DFT results

InS3Sb in Pnma, Te on the Sb site, at the defect's most favorable μ limit by r2SCAN+rVV10 with HSE06 band edges => formation energy with the Fermi level at midgap 0.39 eV
LaMg2 in P63/mmc, (0001) surface, ending in half a plane of Mg over La by r2SCAN => surface energy σ 0.95 J/m^2
Ca4Sn2Zn in R-3m, (0001) face, terminated by Ca over Sn by r2SCAN => surface energy σ 0.46 J/m^2
HfO4Zr in Pc, Al-vacancy pair (Al_Zr–V_O), alloy in an ordered configuration by r2SCAN => pair binding energy (Al_Zr⁰ + V_O²⁺ ⇌ (Al_Zr–V_O)²⁺, > 0 is attractive) 0.89 eV, pair binding energy (Al_Zr⁻ + V_O²⁺ ⇌ (Al_Zr–V_O)⁺, > 0 is attractive) 1.10 eV, pair binding energy (Al_Zr⁻ + V_O⁺ ⇌ (Al_Zr–V_O)⁰, > 0 is attractive) 0.84 eV, pair binding energy (Al_Zr⁻ + V_O⁰ ⇌ (Al_Zr–V_O)⁻, > 0 is attractive) 0.32 eV, pair binding energy (Al_Zr⁻ + V_O²⁻ ⇌ (Al_Zr–V_O)³⁻, > 0 is attractive) -0.43 eV
CoF12O4S2Sb2 in P-1, (010) face, terminated by F over F and S by r2SCAN+U+rVV10 => local magnetic moment of the topmost Co atoms 2.65 μB
CNb2Se2 in R-3m by r2SCAN+rVV10 => formation energy -0.92 eV per atom
CaOSZn in P63mc, N on the O site, at the defect's most favorable μ limit by r2SCAN with HSE06 band edges => formation energy with the Fermi level at midgap 2.72 eV
F5GaMg in C2221, (130) face, terminated by F over F and Ga by r2SCAN => surface energy σ 0.75 J/m^2